Computed values

| crystal | case | theory | remark | desorption energy of the etch product [eV] |
|---|---|---|---|---|
| CuCl2(001) surface | reaction Cu(CF3COO)2* → Cu vacancy + Cu(CF3COO)2(g) at a top Cu atom (originally bonded to 4 Cl), periodic surface cell, 1.67 nm² in area | RPBE//r2SCAN+rVV10 | not checked against measurements; a lower magnetic state may exist; its electronic state is in doubt | -0.41 |
| β-ZrF4(100) with one ZrF4 adunit | reaction ZrBr3* + F* → ZrFBr3(g) at the added Zr atom (originally bonded to 6 F), periodic surface cell, 1.54 nm² in area | r2SCAN+rVV10 | not checked against measurements; a state may be metastable | 1.77 |
| GaF3(01-12) (6-fold coordinated site) | reaction Ga(OCH3)2* + F* → Ga vacancy + GaF(OCH3)2(g) at a top Ga atom (originally bonded to 6 F), periodic surface cell, 2.01 nm² in area | r2SCAN+rVV10 | not checked against measurements; a state may be metastable | 5.39 |
| alpha-AlF3 (01-12), 5-fold coordinated site | reaction Al(acnac)2* + F* → Al vacancy + AlF(acnac)2(g) (acnac = 4-iminopent-2-en-2-olate) at a top Al atom (originally bonded to 5 F), periodic surface cell, 1.92 nm² in area | r2SCAN+rVV10 | not checked against measurements; a state may be metastable | 5.42 |
| LaCl3(10-10) surface | reaction La(PEt3)* + 3 Cl* → La vacancy + LaCl3(PEt3)(g) at a top La atom (originally bonded to 8 Cl), periodic surface cell, 1.96 nm² in area | ωB97M-V//r2SCAN+rVV10 | not checked against measurements | 5.52 |
| fluorinated monoclinic ZrO2(-111), with 18.0 F per nm² | reaction Zr(N2H4)* + 4 F* → Zr vacancy + ZrF4(N2H4)(g) at a top Zr atom (originally bonded to 6 F; already out on the surface, 6.4 Å from its lattice site), in a rebuilt form of the surface, 1.33 nm² cell | r2SCAN+rVV10 | not checked against measurements; a state may be metastable; includes a rearrangement of the surface; the surface has many rebuilt forms, and lower ones may exist; the surface is metastable, as it has a lower form | 2.98 |
| SnF4(001) surface | reaction Sn(dmae)3* + F* → Sn vacancy + SnF(dmae)3(g) (dmae = 2-dimethylaminoethoxide) at a top Sn atom (originally bonded to 6 F), periodic surface cell, 1.65 nm² in area | RPBE//r2SCAN+rVV10 | not checked against measurements; a state may be metastable; crowded by its periodic images | 1.16 |
| MgCl2(10-14) | reaction Mg(PF3)2* + 2 Cl* → Mg vacancy + MgCl2(PF3)2(g) at a top Mg atom (originally bonded to 5 Cl), 1.56 nm² cell | r2SCAN+rVV10 | not checked against measurements; a state may be metastable | 2.61 |